Task: estimate the CCSD(T)//ωB97X-D3(BJ) result for gaseous MnMe (name: methylmanganese) (remark: not checked against measurements; a ground state's spin is unsure).
Answer: adiabatic ionization energy 6.66 eV, vertical electron affinity (VEA) 0.86 eV and electron affinity E(optimized neutral) − E(optimized anion) 0.89 eV

Task: estimate the RPBE on rescaled r2SCAN geometries result for the substitutional Al-Cl pair (both on Cu sites) in Cu (copper) (Fm-3m, cubic) (108-site cell, d$_{pair}$ = 3.77 Å, site-to-site distance 3.57 Å, 4 host neighbors in common) (remark: the same calculation in r2SCAN missed its lab check on indium's pairs in Cu and Ag).
Answer: binding energy of the complex (positive if association is favoured) 0.024 eV